Simulation summary

Calculations on Ti4FeZn3 (No. 123) with DFT (r2SCAN) yield an elastic constant (C11) of 186 GPa, an elastic constant (C12) of 85.3 GPa, an elastic constant (C13) of 105 GPa, an elastic constant (C33) of 139 GPa, an elastic constant (C44) of 94.4 GPa and an elastic constant (C66) of 84.1 GPa. With DFT (r2SCAN), we obtain for orthorhombic SrPbO3 (Pnma) an elastic constant (C44) of 50.9 GPa, an elastic constant (C55) of 60.5 GPa and an elastic constant (C66) of 66.4 GPa. Calculations on BaSr2WO6 (No. 14) with DFT (r2SCAN) yield an elastic constant (C46) of -5.2 GPa. Calculations on Pd8Cu2Te (C2/m) with DFT (r2SCAN) yield an elastic constant (C46) of -3.3 GPa. With DFT (r2SCAN), we obtain for Nb12Rh3Ir (No. 47) an elastic constant (C11) of 417 GPa, an elastic constant (C12) of 120 GPa, an elastic constant (C13) of 120 GPa, an elastic constant (C22) of 417 GPa, an elastic constant (C23) of 119 GPa and an elastic constant (C33) of 415 GPa. With DFT (r2SCAN), we obtain for CaAl2S4 (No. 62) an elastic constant (C44) of 27.7 GPa, an elastic constant (C55) of 27.1 GPa and an elastic constant (C66) of 25.3 GPa. Calculations on Au2Ga2Al (No. 194) with DFT (r2SCAN) yield an elastic constant (C11) of 127 GPa, an elastic constant (C12) of 109 GPa, an elastic constant (C13) of 62.1 GPa, an elastic constant (C33) of 236 GPa and an elastic constant (C44) of 45.3 GPa. With DFT (r2SCAN), we obtain for P2Se2O9 (No. 9) an elastic constant (C11) of 185 GPa, an elastic constant (C12) of 49.1 GPa, an elastic constant (C13) of 22.4 GPa, an elastic constant (C22) of 95.0 GPa, an elastic constant (C23) of 30.5 GPa and an elastic constant (C33) of 98.8 GPa. Calculations on LaSi2P6 (No. 36) with DFT (r2SCAN) yield an elastic constant (C11) of 166 GPa, an elastic constant (C12) of 30.9 GPa, an elastic constant (C13) of 32.9 GPa, an elastic constant (C22) of 125 GPa, an elastic constant (C23) of 35.2 GPa and an elastic constant (C33) of 107 GPa. With DFT (r2SCAN), we obtain for Ba2Al3Si (Pmm2) an elastic constant (C11) of 99.4 GPa, an elastic constant (C12) of 18.9 GPa, an elastic constant (C13) of 26.9 GPa, an elastic constant (C22) of 74.6 GPa, an elastic constant (C23) of 16.0 GPa and an elastic constant (C33) of 109 GPa. With DFT (r2SCAN), we obtain for ScHfNi4Ga2 (No. 187) an elastic constant (C11) of 255 GPa, an elastic constant (C12) of 123 GPa, an elastic constant (C13) of 96.8 GPa, an elastic constant (C33) of 222 GPa and an elastic constant (C44) of 55.0 GPa. Calculations on InAlSnF6 (Cm) with r2SCAN+rVV10 yield an elastic constant (C46) of -1.6 GPa. Calculations on BiSb2 (No. 8) with r2SCAN+rVV10 yield an elastic constant (C46) of -12.1 GPa. Calculations on Zr5Fe2Pt (I4/mcm) with DFT (r2SCAN) yield an elastic constant (C11) of 154 GPa, an elastic constant (C12) of 86.1 GPa, an elastic constant (C13) of 115 GPa, an elastic constant (C33) of 127 GPa, an elastic constant (C44) of 25.6 GPa and an elastic constant (C66) of 6.4 GPa. With r2SCAN+rVV10, we obtain for RbTlAu2Se2 (No. 38) an elastic constant (C44) of 0.6 GPa, an elastic constant (C55) of 7.7 GPa and an elastic constant (C66) of 3.8 GPa. With r2SCAN+rVV10, we obtain for Ba2GeO2Te2 (No. 11) an elastic constant (C11) of 61.3 GPa, an elastic constant (C12) of 28.7 GPa, an elastic constant (C13) of 24.4 GPa, an elastic constant (C22) of 91.3 GPa, an elastic constant (C23) of 16.3 GPa and an elastic constant (C33) of 75.5 GPa. Calculations on CaRhIrAl2 (No. 129) with DFT (r2SCAN) yield an elastic constant (C11) of 174 GPa, an elastic constant (C12) of 80.2 GPa, an elastic constant (C13) of 102 GPa, an elastic constant (C33) of 170 GPa, an elastic constant (C44) of 33.8 GPa and an elastic constant (C66) of 47.4 GPa. With DFT (r2SCAN), we obtain for SmPtP (P-6m2) an elastic constant (C11) of 239 GPa, an elastic constant (C12) of 142 GPa, an elastic constant (C13) of 86.0 GPa, an elastic constant (C33) of 156 GPa and an elastic constant (C44) of 57.3 GPa. With r2SCAN+rVV10, we obtain for VOF3 (No. 7) an elastic constant (C11) of 38.0 GPa, an elastic constant (C12) of 10.9 GPa, an elastic constant (C13) of 16.8 GPa, an elastic constant (C22) of 29.5 GPa, an elastic constant (C23) of 19.3 GPa and an elastic constant (C33) of 49.5 GPa. With DFT (r2SCAN), we obtain for Mg2Ag3Sn2 (No. 71) an elastic constant (C11) of 94.4 GPa, an elastic constant (C12) of 36.0 GPa, an elastic constant (C13) of 56.0 GPa, an elastic constant (C22) of 103 GPa, an elastic constant (C23) of 61.3 GPa and an elastic constant (C33) of 78.0 GPa. Calculations on Ca6Ag3Si5 (No. 8) with DFT (r2SCAN) yield an elastic constant (C11) of 92.5 GPa, an elastic constant (C12) of 37.5 GPa, an elastic constant (C13) of 36.2 GPa, an elastic constant (C22) of 110 GPa, an elastic constant (C23) of 30.2 GPa and an elastic constant (C33) of 112 GPa. Calculations on AgGaGeSe4 (I-4) with r2SCAN+rVV10 yield an elastic constant (C11) of 55.0 GPa, an elastic constant (C12) of 20.2 GPa, an elastic constant (C13) of 34.4 GPa, an elastic constant (C33) of 51.2 GPa, an elastic constant (C44) of 25.9 GPa and an elastic constant (C66) of 19.5 GPa. Calculations on La3Co2Ga4 (No. 12) with DFT (r2SCAN) yield an elastic constant (C44) of 37.8 GPa, an elastic constant (C55) of 22.9 GPa, an elastic constant (C66) of 37.5 GPa, an elastic constant (C15) of 15.3 GPa, an elastic constant (C25) of 1.7 GPa and an elastic constant (C35) of 5.8 GPa. Calculations on LaTeF (No. 194) with DFT (r2SCAN) yield an elastic constant (C11) of 133 GPa, an elastic constant (C12) of 62.1 GPa, an elastic constant (C13) of 39.7 GPa, an elastic constant (C33) of 113 GPa and an elastic constant (C44) of 43.3 GPa.